Simulation summary

Task: estimate the HSE06 hybrid DFT result for a Li-for-Mg substitution in orthorhombic MgCaSi (Pnma, No. 62).
Answer: (-1/0) level relative to the valence band maximum 0.00 eV and (-1/0) level's depth below the conduction band minimum 0.29 eV

Q: What does HSE06 hybrid DFT give for P vacancy in KZn4P3 (R-3m) (site 6c at 0 0 0.27) (remark: further charges may be stable)?
A: The (0/+1) level relative to the valence band maximum is 1.20 eV and the (0/+1) level's depth below the conduction band minimum is 0.00 eV.

Task: estimate the r²SCAN with HSE06 band edges result for Mg on the Sn site in cubic SnMg6O8 (Fm-3m, No. 225) (remark: further charges may be stable; The perfect crystal gains by a distortion that a defect or a carrier set off in another calculation, so it is probably unstable at 0 K, and these numbers are for the undistorted form).
Answer: (-2/-1) level relative to the valence band maximum 2.59 eV and (-2/-1) level's depth below the conduction band minimum 2.98 eV

Q: What does HSE06 hybrid DFT give for O vacancy in Bi2Si3O9 (P63/m) (site 6h at 0.06 0.81 0.25) (remark: further charges may be stable)?
A: The (0/+2) level relative to the valence band maximum is 2.34 eV, the (0/+2) level's depth below the conduction band minimum is 2.74 eV, the (-1/0) level relative to the valence band maximum is 4.78 eV and the (-1/0) level's depth below the conduction band minimum is 0.31 eV.

Q: What does PBE0 give for a F-for-O substitution adjacent to a vacancy on the Sn sublattice in rutile SnO2 (P4_2/mnm, No. 136) (remark: the host may rearrange around F_O–v_Sn(+1); the host may rearrange around F_O–v_Sn(0); F_O–v_Sn can rearrange into a lower defect)?
A: The (0/+1) level relative to the valence band maximum is 1.92 eV.

Task: estimate the r²SCAN+rVV10 with HSE06 band edges result for Li on Mg's site in MgZn2Te3 (Cc).
Answer: (-1/0) level relative to the valence band maximum 0.08 eV and (-1/0) level's depth below the conduction band minimum 2.51 eV

Q: What does HSE06 hybrid DFT give for an O-for-P substitution in orthorhombic Au2BaP4 (Fddd, No. 70)?
A: The (-1/+1) level relative to the valence band maximum is 0.42 eV and the (-1/+1) level's depth below the conduction band minimum is 0.26 eV.

Task: estimate the r²SCAN+rVV10 with HSE06 band edges result for I on the O site in laurionite-type BaOHI.
Answer: (-1/0) level relative to the valence band maximum 2.80 eV and (-1/0) level's depth below the conduction band minimum 2.47 eV